According to r2SCAN, Sr5Ga2F16 (space group Ccce) has an average electron effective mass of 0.57 mₑ.
According to r2SCAN+rVV10, Ag<sub>2</sub>SiSe<sub>3</sub> (space group Cc) has a G of 17.5 GPa, a tensile modulus of 45.9 GPa, a lateral contraction ratio ν of 0.31, a ρ of 5.77 g/cm³, a bulk modulus (K) of 36.3 GPa and a Ranganathan–Ostoja-Starzewski anisotropy index of 1.6.
At the r2SCAN level, MgHfCu<sub>2</sub> (space group P4/mmm) shows a Hf 5d partial density of states at the Fermi level per eV per Hf atom of 0.96 and a Cu 3d partial density of states at the Fermi level per eV per Cu atom of 0.10.
According to r2SCAN, Y<sub>2</sub>CoPdAl<sub>4</sub> (space group Amm2) has a second-order elastic constant C<sub>44</sub> of 38.8 GPa, a second-order elastic constant C<sub>55</sub> of 58.0 GPa and a second-order elastic constant C<sub>66</sub> of 93.6 GPa.